Computed values

According to PET-OMat-S (machine-learned potential), ordered Mo0.5W0.5Ni4 in P2/m, #10 (remark: doubtful) has a mixing energy relative to MoNi4 and WNi4 in the R-3m structure of -1.044 meV/atom.